| Formula | System | Method | Remark | Result |
|---|---|---|---|---|
| bare (0001) face of ruthenium | reaction butanal → C4H7O* + H* (by C-H scission), 1.01 nm² surface unit cell | RPBE//r2SCAN+rVV10 | r2SCAN+rVV10 missed its lab check on barriers | activation barrier (from the adsorbed state) 0.32 eV; transition-state energy (relative to the separated reactants) 0.32 eV |
| otherwise hydrogen-terminated Si(110) surface | reaction SiH2I2(g) → SiH2I* + I* (dissociative adsorption) at two bonded surface atoms (bare Si and bare Si), surface cell area 1.25 nm² | r2SCAN+rVV10 | this method missed its lab check on barriers; no saddle was found; the barrier from the intact adsorbed state is unknown | activation barrier (from the start of the path) 0.00 eV |
| hydroxylated monoclinic HfO₂(-111) with 2.3×10¹⁴ cm⁻² terminal and 2.3×10¹⁴ cm⁻² bridging OH groups | reaction O-H* + SiMe3(NEt2) → O-SiMe3* + HNEt2 (first ligand exchange), surface cell area 1.31 nm² | r2SCAN+rVV10 | this method missed its lab check on barriers; a lower path may exist | activation barrier (from the adsorbed state) 0.79 eV; transition-state energy (relative to the separated reactants) -0.27 eV; reverse barrier (from the adsorbed products) 1.11 eV; overall barrier (largest rise from any state to a later one, desorption included) 0.79 eV |
| Cl-terminated Si₀.₅Ge₀.₅(001)-(2×1), pseudomorphically strained to Si (−2.0%) | reaction SiCl2(g) + Cl* → SiCl3* (insertion in a surface bond) at a surface Si atom, surface cell area 2.36 nm² | ωB97M-V//r2SCAN+rVV10 | not checked against measurements; one random arrangement of the alloy | activation barrier (from the adsorbed state) 0.52 eV; transition-state energy (relative to the separated reactants) 0.19 eV; reverse barrier 1.72 eV; overall barrier (largest rise from any state to a later one) 0.52 eV |
| hydroxylated (101) surface of α-cristobalite SiO₂, 4.9 OH nm⁻², all single silanols | reaction O-MoOCl3* + H2S → O-MoOCl2(SH)* + HCl (co-reactant's ligand exchange; following O-H* + MoOCl4 → O-MoOCl3* + HCl; the grafted Mo is bonded to one O of the surface), surface cell area 1.63 nm² | r2SCAN+rVV10 | this method missed its lab check on barriers | activation barrier (from the adsorbed state) 0.54 eV; transition-state energy (relative to the separated reactants) 0.06 eV; reverse barrier (from the adsorbed products) 0.09 eV; overall barrier (largest rise from any state to a later one, desorption included) 0.74 eV |
| amorphous WO₃ with 4.1 × 10¹⁴ OH/cm² (model of W native oxide) | reaction C3H9OSi* + H2 → C3H10OSi + H* at a full inhibitor layer of (dimethylamino)trimethylsilane (bound by SiMe3(NMe2) + H* → SiC3H9* + C2H7N; 2.7 per nm²), 1.46 nm² surface unit cell | HSE06-D3(BJ)//r2SCAN+rVV10 | r2SCAN+rVV10 missed its lab check on layers' densities and losses; one patch of a glass that a learned potential made | activation barrier (from the adsorbed state) 2.35 eV; transition-state energy (relative to the separated reactants) 2.26 eV; reaction energy (from the separated reactants to the adsorbed products) 1.49 eV; reaction energy (from the separated reactants to the separated products) 1.82 eV; desorption energy of the gaseous product 0.33 eV |
| hydroxyl-terminated α-Al₂O₃(0001), 15.3 bridging OH per nm² | reaction O-H* + O-SiH2(NHtBu)* → (O)2SiH2* + tBuNH2 (later ligand exchange; following O-H* + SiH2(NHtBu)2 → O-SiH2(NHtBu)* + tBuNH2; the grafted Si is bonded to one O of the surface), surface cell area 1.37 nm² | HSE06-D3(BJ)//r2SCAN+rVV10 | r2SCAN+rVV10 missed its lab check on barriers; a higher saddle may lie on the way | activation barrier 0.85 eV |
| slab of Ge(111) whose top-layer atoms are each capped with one H | etch step (*Ge)3GeH + HF(g) → (*Ge)2GeHF + *GeH (HF breaking the Ge-Ge back bond), 1.25 nm² supercell | HSE06-D3(BJ)//r2SCAN+rVV10 | r2SCAN+rVV10 missed its lab check on barriers | activation barrier (from the adsorbed state) 2.12 eV; transition-state energy (relative to the separated reactants) 1.97 eV; reverse barrier 1.22 eV |
| clean Si(001)-2x1, one C in the nearest non-bonded like site of the top layer | reaction BH3(g) → BH2* + H* (dissociative adsorption) at the two atoms of one dimer (bare Si and bare Si), surface cell area 2.36 nm² | r2SCAN+rVV10 | this method missed its lab check on barriers | activation barrier (from the adsorbed state) 0.07 eV; transition-state energy (relative to the separated reactants) -2.15 eV; reverse barrier 0.04 eV |
| bare TiN(100) facet | reaction SiMe2(NMe2)2 → SiMe2(NMe2)* + NMe2* (dissociative adsorption), surface cell area 1.16 nm² | RPBE//r2SCAN+rVV10 | r2SCAN+rVV10 missed its lab check on barriers; crowded by its periodic images; its electronic state is in doubt | activation barrier (from the adsorbed state) 0.74 eV; overall barrier (largest rise from any state to a later one) 1.64 eV |
| amorphous Ta₂O₅ with 4.7 OH per 100 Å² of surface | reaction O-[C4H12NSi]* + MoCl5 → O-MoCl4* + [C4H12NSi]Cl at a full inhibitor layer of bis(dimethylamino)dimethylsilane (bound by SiMe2(NMe2)2 + H* → SiC4H12N* + C2H7N; 3.1 per nm²), less one molecule per cell,, 1.27 nm² surface unit cell | r2SCAN+rVV10 | not checked against measurements; an unconfirmed saddle; one patch of a glass that a learned potential made; other bonds change too; the adsorbed precursor is ionized, so this holds only at about one per cell; the slab has a lower form | activation barrier (from the adsorbed state) 1.71 eV |
| bare (110) face of tungsten | reaction Mo(PhEt)2 → C16H19Mo* + H* (by C-H scission; Mo(PhEt)2 = bis(ethylbenzene)molybdenum) at a full inhibitor layer of 3-hexyne (bound by hexyne → C6H9* + ½ H2; 3.4 per nm²), less one molecule per cell,, 1.48 nm² surface unit cell | optB88-vdW//r2SCAN+rVV10 | not checked against measurements | activation barrier (from the adsorbed state) 1.07 eV |
| bare (110) face of molybdenum | reaction EtOH → C2H5O* + H* (by C-H scission; EtOH = ethanol), 1.12 nm² surface unit cell | RPBE//r2SCAN+rVV10 | r2SCAN+rVV10 missed its lab check on barriers | activation barrier (from the adsorbed state) 0.79 eV; transition-state energy (relative to the separated reactants) 0.65 eV |
| hydroxylated monoclinic ZrO2(-111), with 4.5 bridging OH per nm² | reaction O-H* + hexyne → O-(hexyne·H)* (hexyne = 3-hexyne), 1.33 nm² cell | r2SCAN+rVV10 | this method missed its lab check on barriers; a lower path may exist | activation barrier (from the adsorbed state) 1.13 eV; transition-state energy (relative to the separated reactants) 0.32 eV |
| Mg-substituted GaN(0001) (one Mg at the closest equivalent top-layer position with no bond to the reaction site, surface otherwise H-covered) | reaction NH2* + H* → NH3(g) (recombinative desorption) at two neighbouring top atoms (Ga-NH2 and Ga-H), three-quarters of the surface atoms H-terminated, A = 1.05 nm² per cell | rev-vdW-DF2//r2SCAN+rVV10 | r2SCAN+rVV10 missed its lab check on barriers; the surface rearranged as it relaxed | activation barrier 0.45 eV; reverse barrier (from the adsorbed products) 1.24 eV; overall barrier (largest rise from any state to a later one, desorption included) 1.28 eV |
| monolayer MoS2, with one top S in 16 missing | etch step HF(g) → F (on 1 Mo) + H (on 2 Mo) (HF splitting its H-F bond, starting over Mo and S), 1.40 nm² supercell | RPBE//r2SCAN+rVV10 | not checked against measurements | activation barrier (from the adsorbed state) 0.87 eV; transition-state energy (relative to the separated reactants) 0.90 eV; reverse barrier 0.29 eV |